Relaxed structures from a DFT study of the ligand transfer F* + Hacac → acac* + HF, which hands acac to the added Hf atom (originally bonded to 6 F) on HfF4(100) with one added HfF4 unit

They can include metastable forms and reference structures, such as a clean host or a free molecule. Learned potentials proposed many of the starting structures, and made any amorphous part.

A slab (C5F132H8Hf33O2), relaxed in r2SCAN+rVV10 with the first 54 atoms held:
180
Lattice="12.5099 0 0 -3.1301 12.1119 0 0 0 32.5" pbc="T T F"
F 6.862 3.337 6
F -0.847 4.198 6.009
F -0.958 9.393 6
F 3.844 10.254 6.009
F 12.185 1.041 6.611
F 3.534 3.062 6.595
F 4.365 7.097 6.611
F 8.224 9.118 6.595
F 9.27 5.714 6.898
F 1.45 11.769 6.898
F 7.005 0.626 7.086
F -0.815 6.682 7.086
F 9.272 3.13 7.294
F 1.452 9.186 7.294
Hf 7.364 2.529 7.61
Hf 10.753 4.718 7.566
Hf -0.456 8.585 7.61
Hf 2.933 10.774 7.566
F 1.586 2.205 8.095
F 6.276 8.261 8.095
F 4.196 5.037 8.199
F 8.885 11.093 8.199
F 5.468 2.561 8.308
F 10.158 8.617 8.308
F 11.482 2.902 8.389
F 3.661 8.958 8.389
Hf -0.117 1.059 8.47
Hf 3.429 3.119 8.461
Hf 4.573 7.115 8.47
Hf 8.118 9.175 8.461
F 7.421 4.031 8.985
F -0.319 5.206 9.028
F -0.399 10.087 8.985
F 4.371 11.262 9.028
F 1.973 4.347 9.243
F 6.662 10.404 9.243
F 10.512 0.708 9.254
F 3.602 1.217 9.28
F 8.157 1.512 9.276
F 6.129 6.044 9.302
F 2.691 6.764 9.254
F 8.292 7.274 9.28
F 0.337 7.568 9.277
F -1.691 12.1 9.302
F 9.638 5.04 9.384
F 1.818 11.096 9.384
F 0.243 1.979 10.409
F 4.248 3.604 10.396
Hf 7.881 5.522 10.368
Hf 1.084 5.927 10.354
F 4.932 8.034 10.41
F 8.938 9.661 10.396
Hf 0.06 11.578 10.368
Hf 5.774 11.983 10.354
F 7.163 0.315 11.417
F 6.278 4.61 11.411
F 2.773 5.395 11.429
F -0.658 6.38 11.427
F 0.888 9.935 11.39
F 5.297 10.258 11.447
F -1.523 10.652 11.421
F 7.462 11.452 11.42
F 4.674 0.378 11.494
F 2.288 0.921 11.529
F 9.451 1.517 11.51
F 8.65 3.906 11.452
F 0.614 4.201 11.472
F 9.346 6.451 11.512
F 6.968 6.974 11.516
F 1.617 7.559 11.514
F -0.006 0.388 12.332
Hf 0.915 2.263 12.339
Hf 4.382 4.426 12.311
Hf 5.604 8.33 12.328
Hf 9.075 10.48 12.312
F 2.785 3.075 12.376
F 4.681 6.446 12.363
F 7.477 9.128 12.352
F 5.198 2.585 12.693
F 11.434 2.584 12.727
F 3.602 8.629 12.698
F 9.874 8.63 12.727
Hf 5.957 0.721 13.119
F 7.556 2.07 13.097
Hf 9.427 2.87 13.112
F 10.31 4.761 13.056
Hf 10.645 6.777 13.137
Hf 1.613 8.936 13.104
F 2.546 10.817 13.079
F -0.247 8.112 13.165
F 0.244 10.375 13.73
F 4.001 0.656 13.909
F 5.687 4.756 13.92
F -0.232 5.728 13.916
F 5.575 9.677 13.921
F -2.162 10.823 13.942
F 4.483 11.877 13.948
F 9.749 0.988 14.016
F 0.925 3.582 13.983
F 8.06 4.184 14.002
F 3.181 4.851 14.03
F 8.702 6.579 13.998
F 1.926 6.987 13.972
F 6.31 7.283 14.021
F 7.845 10.925 13.966
F 1.559 1.192 14.059
F 10.15 3.236 15.024
Hf 1.404 5.284 15.047
F 2.31 9.203 15.036
Hf -0.603 11.72 15.022
F 6.092 1.484 15.07
Hf 7.145 5.683 15.071
F -1.751 7.485 15.062
Hf 6.118 11.32 15.073
F 1.328 11.294 15.794
F -0.783 9.817 15.931
F 5.355 6.065 16.092
F 0.444 6.835 16.071
F 6.889 9.702 16.112
F 4.447 10.528 16.096
F 8.403 0.795 16.196
F 2.279 3.718 16.235
F 6.661 3.908 16.206
F -0.156 4.407 16.199
F 8.828 5.174 16.197
F -2.252 11.855 16.314
F 7.595 12.061 16.329
F 2.932 1.113 16.368
F 2.72 6.119 16.427
F 7.523 7.231 16.406
Hf 6.932 2.005 16.987
Hf 10.443 4.113 16.958
Hf 2.589 10.205 16.995
F 11.268 2.213 17.058
Hf -0.9 8.057 17.066
F 3.743 8.375 17.077
F 9.617 8.475 17.148
F 10.778 6.131 17.222
F 6.27 0.098 17.343
F 4.9 2.329 17.315
F 8.75 2.959 17.309
F 1.136 8.806 17.271
Hf 12.072 0.461 17.811
F 1.019 1.951 17.813
Hf 4.198 6.544 17.757
Hf 2.955 2.677 17.854
Hf 7.608 8.712 17.88
F 4.156 4.541 17.998
F 8.572 10.538 18.091
F 1.08 11.102 18.172
F 5.972 7.199 18.372
F -1.052 9.671 18.452
F 6.176 9.716 18.663
F 10.645 4.069 18.827
F -0.302 7.329 18.806
F 6.93 2.119 18.879
O 3.274 10.078 18.921
F 3.185 1.117 19.124
F -2.104 11.967 19.159
F 10.901 0.741 19.264
F 2.235 3.654 19.309
F 3.227 6.799 19.364
F 8.346 7.931 19.434
H 0.409 8.332 19.696
Hf -0.267 11.146 19.723
H 5.231 11.516 19.718
O 0.961 9.113 20.015
C 3.543 10.28 20.139
C 4.483 11.366 20.492
H 7.005 0.166 20.561
F 1.118 11.704 20.915
C 1.784 8.802 21.039
C 2.962 9.468 21.159
F -1.236 10.389 21.175
H 1.093 6.858 21.432
H 4.951 11.202 21.46
C 1.268 7.79 21.98
H 3.492 9.396 22.098
H 0.304 8.115 22.381
H 1.969 7.596 22.786

A slab (C5F131H7Hf33O2), relaxed in r2SCAN+rVV10 with the first 54 atoms held:
178
Lattice="12.5099 0 0 -3.1301 12.1119 0 0 0 32.5" pbc="T T F"
F 6.862 3.337 6
F -0.847 4.198 6.009
F -0.958 9.393 6
F 3.844 10.254 6.009
F 12.185 1.041 6.611
F 3.534 3.062 6.595
F 4.365 7.097 6.611
F 8.224 9.118 6.595
F 9.27 5.714 6.898
F 1.45 11.769 6.898
F 7.005 0.626 7.086
F -0.815 6.682 7.086
F 9.272 3.13 7.294
F 1.452 9.186 7.294
Hf 7.364 2.529 7.61
Hf 10.753 4.718 7.566
Hf -0.456 8.585 7.61
Hf 2.933 10.774 7.566
F 1.586 2.205 8.095
F 6.276 8.261 8.095
F 4.196 5.037 8.199
F 8.885 11.093 8.199
F 5.468 2.561 8.308
F 10.158 8.617 8.308
F 11.482 2.902 8.389
F 3.661 8.958 8.389
Hf -0.117 1.059 8.47
Hf 3.429 3.119 8.461
Hf 4.573 7.115 8.47
Hf 8.118 9.175 8.461
F 7.421 4.031 8.985
F -0.319 5.206 9.028
F -0.399 10.087 8.985
F 4.371 11.262 9.028
F 1.973 4.347 9.243
F 6.662 10.404 9.243
F 10.512 0.708 9.254
F 3.602 1.217 9.28
F 8.157 1.512 9.276
F 6.129 6.044 9.302
F 2.691 6.764 9.254
F 8.292 7.274 9.28
F 0.337 7.568 9.277
F -1.691 12.1 9.302
F 9.638 5.04 9.384
F 1.818 11.096 9.384
F 0.243 1.979 10.409
F 4.248 3.604 10.396
Hf 7.881 5.522 10.368
Hf 1.084 5.927 10.354
F 4.932 8.034 10.41
F 8.938 9.661 10.396
Hf 0.06 11.578 10.368
Hf 5.774 11.983 10.354
F 7.177 0.329 11.428
F 6.289 4.593 11.421
F 2.773 5.391 11.43
F -0.665 6.371 11.408
F 0.84 9.935 11.412
F 5.284 10.255 11.446
F -1.528 10.655 11.405
F 7.446 11.445 11.424
F 4.666 0.4 11.491
F 2.286 0.931 11.511
F 9.453 1.525 11.507
F 8.681 3.91 11.454
F 0.615 4.2 11.474
F 9.348 6.423 11.533
F 6.976 6.972 11.519
F 1.632 7.555 11.525
F -0.019 0.389 12.302
Hf 0.914 2.267 12.339
Hf 4.386 4.421 12.318
F 4.696 6.434 12.339
Hf 5.609 8.327 12.328
F 7.473 9.131 12.345
Hf 9.072 10.48 12.298
F 2.795 3.076 12.389
F 5.195 2.574 12.733
F 3.617 8.597 12.721
F 9.857 8.623 12.727
F 11.436 2.585 12.767
F 2.564 10.798 12.939
Hf 5.964 0.701 13.121
F 7.564 2.047 13.144
Hf 9.421 2.867 13.121
Hf 10.66 6.78 13.145
F -0.261 8.142 13.098
Hf 1.624 8.939 13.087
F 10.335 4.761 13.153
F -0.133 5.767 13.84
F 8.033 4.234 13.928
F 5.652 4.768 13.948
F 5.593 9.68 13.921
F 0.332 10.295 13.914
F -2.121 10.818 13.878
F 4.048 0.528 13.959
F 9.735 0.927 13.976
F 1.573 1.169 13.991
F 0.965 3.572 14.004
F 3.152 4.912 14.023
F 8.709 6.614 14.022
F 6.291 7.281 14.034
F 7.888 10.921 13.976
F 4.427 11.817 14.025
F 1.907 7.125 14.097
F 2.502 9.418 14.997
F 6.087 1.436 15.08
F 10.019 3.144 15.065
Hf 1.402 5.291 15.081
Hf 7.153 5.691 15.078
F -1.697 7.449 15.066
Hf 6.154 11.305 15.088
Hf -0.67 11.705 15.051
F -1.003 9.851 15.948
F -0.258 4.364 16.067
F 6.994 9.676 16.057
F 8.403 0.79 16.182
F 2.83 1.27 16.192
F 6.705 3.87 16.159
F 8.824 5.144 16.179
F 5.397 6.041 16.173
F 0.428 6.702 16.176
F 4.559 10.45 16.209
F 1.09 11.316 16.151
F -2.337 11.973 16.241
F 2.202 3.844 16.401
F 2.805 6.264 16.377
F 7.558 7.226 16.434
F 7.557 12.059 16.391
Hf 2.608 10.2 16.912
Hf 6.95 1.993 16.973
Hf 10.432 4.098 16.977
F 1.102 8.835 16.965
F 11.3 2.214 17.065
Hf -0.884 8.052 17.121
F 4.911 2.336 17.156
F 6.292 0.033 17.34
F 10.747 6.106 17.25
F 9.638 8.461 17.316
F 8.742 2.943 17.388
F 3.617 8.489 17.546
Hf 3.021 2.577 17.846
Hf 4.187 6.52 17.825
Hf 12.089 0.474 17.867
F 1.052 2.012 17.923
Hf 7.58 8.736 17.897
F 4.09 4.509 17.976
F 8.539 10.559 18.137
F 5.958 7.232 18.374
F -0.796 9.774 18.416
F 6.105 9.773 18.545
F 3.487 0.717 18.656
F 1.755 10.547 18.681
F 10.693 4.044 18.837
F -0.233 7.372 18.763
F 6.812 2.115 18.851
F -2.032 11.933 19.009
F 11.007 0.82 19.369
F 3.351 6.558 19.504
F 8.219 8.042 19.539
F 2.715 3.125 19.626
Hf -0.148 11.104 19.847
O -1.635 10.195 20.935
O 2.603 0.518 21.147
F 1.072 10.393 21.102
H 8.112 9.775 21.432
H 1.569 2.874 21.784
C -2.512 10.653 21.752
C 1.631 0.774 21.953
H 9.293 8.682 22.128
C 8.926 9.705 22.161
C -2.5 11.964 22.239
C 1.652 2.125 22.574
H 12.358 0.144 22.924
H 2.622 2.285 23.05
H 8.522 9.949 23.141
H 0.854 2.258 23.298
